DFT results

Task: estimate the r2SCAN+rVV10 result for orthorhombic barium zirconium telluride BaZrTe$_{3}$ (Pnma).
Answer: net magnetization 0.00 μ_B/atom

Task: estimate the DFT-r2SCAN result for cubic Ta-Nb-Al compound TaNb$_{6}$Al (Pm-3).
Answer: net magnetization 0.00 μ_B/atom

Q: What does r2SCAN+rVV10 give for Zn2BeSe3 (I-4m2)?
A: The net magnetization is 0.00 μ_B/atom.

Q: What does r2SCAN+U give for 1T-MnLi$_{2}$O$_{2}$?
A: The net magnetization is 0.00 μ_B/atom.

Q: What does DFT-r2SCAN give for HfTi2C2 (C2/c)?
A: The net magnetization is 0.00 μ_B/atom.

Task: estimate the r2SCAN+rVV10 result for tetragonal Zr-Tc-Ag compound Zr$_{3}$Tc$_{2}$Ag (P4/mmm).
Answer: net magnetization 0.00 μ_B/atom

Q: What does DFT-r2SCAN give for Li5Cu2Ni3O10 (P-1)?
A: The net magnetization is 0.00 μ_B/atom.

Q: What does DFT-HSE06 give for MnSn(PO4)2 (P21/m)?
A: The net magnetization is 0.00 μ_B/atom.

Task: estimate the r2SCAN+rVV10 result for tetragonal Sc$_{5}$GeTe$_{4}$ (I4/m).
Answer: net magnetization 0.00 μ_B/atom

Q: What does DFT-r2SCAN give for cubic Y-Ni compound YNi$_{2}$ (Fd-3m)?
A: The net magnetization is 0.00 μ_B/atom.

Task: estimate the DFT-r2SCAN result for orthorhombic Sr-Cu-Al compound SrCu$_{2}$Al$_{3}$ (Cmcm).
Answer: net magnetization 0.00 μ_B/atom

Task: estimate the DFT-r2SCAN result for TiP-type HfAs.
Answer: net magnetization 0.00 μ_B/atom

Task: estimate the DFT-r2SCAN result for La3Pt4In7 (C2/m).
Answer: net magnetization 0.00 μ_B/atom

Task: estimate the r2SCAN+U+rVV10 result for tetragonal manganese(IV) oxide (I4/m).
Answer: net magnetization 0.00 μ_B/atom

Q: What does r2SCAN+U give for trigonal V$_{2}$GdK$_{2}$RbO$_{8}$ (P-3m1) (remark: the magnetic order is undecided)?
A: The net magnetization is 0.50 μ_B/atom.

Q: What does r2SCAN+rVV10 give for monoclinic Sc$_{2}$Se$_{2}$S (C2/m)?
A: The net magnetization is 0.00 μ_B/atom.

Task: estimate the DFT-HSE06 result for wurtzite boron monophosphide.
Answer: net magnetization 0.00 μ_B/atom

Task: estimate the r2SCAN+rVV10 result for monoclinic Sn$_{7}$RhZn$_{8}$Cu$_{8}$Ag$_{8}$Se$_{32}$ (C2).
Answer: net magnetization 0.00 μ_B/atom

Q: What does r2SCAN+rVV10 give for cubic scandium digermanate (Fd-3m)?
A: The net magnetization is 0.00 μ_B/atom.

Q: What does DFT-r2SCAN give for cubic Si$_{7}$C (P-43m)?
A: The net magnetization is 0.00 μ_B/atom.

Q: What does DFT-HSE06 give for Ba3MgTa2O9 (P-3m1)?
A: The net magnetization is 0.00 μ_B/atom.

Task: estimate the DFT-r2SCAN result for Na4SiSe4 (Pnma).
Answer: net magnetization 0.00 μ_B/atom

Q: What does DFT-r2SCAN give for In4As3N (P-43m)?
A: The net magnetization is 0.00 μ_B/atom.

Task: estimate the DFT-PBEsol result for hexagonal Ti-Pt-Al compound TiPtAl (P6$_{3}$/mmc).
Answer: net magnetization 0.00 μ_B/atom